{"compound": "Mn2PtGe", "space_group": "P4/mmm", "method": "DFT (PBEsol)", "incompressibility [GPa]": 181}
{"compound": "ordered Ba0.75Ca0.25S", "space_group": "Cmmm, No. 65", "method": "DFT (PBEsol)", "incompressibility [GPa]": 49}
{"compound": "Sc2In2GaN5", "space_group": "R-3m, No. 166", "method": "MACE-MPA-0 (machine-learned potential)", "incompressibility [GPa]": 179}
{"compound": "Sr3SnSe4", "space_group": "Pm-3m", "method": "DFT (PBEsol)", "incompressibility [GPa]": 47}
{"compound": "Pd3Cu", "space_group": "Pm-3m", "method": "hybrid DFT (HSE06)", "incompressibility [GPa]": 165}
{"compound": "Bi3SbSeTe5", "space_group": "Cm, No. 8", "method": "SevenNet-0+D3(BJ) (machine-learned potential)", "incompressibility [GPa]": 40}
{"compound": "Sc6AlFeO2", "space_group": "Fm-3m, No. 225", "method": "DFT (PBEsol)", "incompressibility [GPa]": 111}
{"compound": "YNi6P4", "space_group": "P-6m2, No. 187", "method": "SevenNet-l3i5 (machine-learned potential)", "incompressibility [GPa]": 190}
{"compound": "Ba2GaTe4", "space_group": "P21/m, No. 11", "method": "DFT (PBEsol)", "incompressibility [GPa]": 28}
{"compound": "CuMgAs", "space_group": "P63mc, No. 186", "method": "hybrid DFT (HSE06)", "incompressibility [GPa]": 61}
{"compound": "Y2Pt3AuAl2", "space_group": "P3m1, No. 156", "method": "DFT (PBEsol)", "incompressibility [GPa]": 136}
{"compound": "InGa5P4As2", "space_group": "P1, No. 1", "method": "PET-OMat-S (machine-learned potential)", "incompressibility [GPa]": 66}
{"compound": "BaMgIn2Ge", "space_group": "Imm2, No. 44", "method": "DFT (PBEsol)", "incompressibility [GPa]": 43}
{"compound": "In3BP4", "space_group": "P-4m2", "method": "DFT (PBEsol)", "incompressibility [GPa]": 80}
{"compound": "Ba2Ag", "space_group": "I4/mcm", "method": "DFT (PBEsol)", "incompressibility [GPa]": 17}
{"compound": "Cu4SiGeSe6", "space_group": "Cm, No. 8", "method": "DFT (PBEsol)", "incompressibility [GPa]": 72}
{"compound": "gallium niobate", "space_group": "F-43m, No. 216", "method": "BLYP", "incompressibility [GPa]": 81}
{"compound": "CsCl-type LuZn", "method": "rev-vdW-DF2", "incompressibility [GPa]": 70}
{"compound": "CsKLiSb", "space_group": "R3m, No. 160", "method": "PET-OMat-S (machine-learned potential)", "incompressibility [GPa]": 6}
{"compound": "Sn3PbF4Br4", "space_group": "Cm, No. 8", "method": "rVV10", "incompressibility [GPa]": 22}
{"compound": "La4Se3S", "space_group": "Pm-3m", "method": "DFT (PBEsol)", "incompressibility [GPa]": 80}
{"compound": "NbW2MoC4", "space_group": "Cmm2, No. 35", "method": "DFT (PBEsol)", "incompressibility [GPa]": 365}
{"compound": "IrGa2", "space_group": "P-62m, No. 189", "method": "DFT (PBEsol)", "incompressibility [GPa]": 175}
{"compound": "NaClF6", "space_group": "R-3, No. 148", "method": "DFT-LDA", "remark": "doubtful: it relaxed to a cell whose proportions differ from the given one's by over 8%", "incompressibility [GPa]": 39}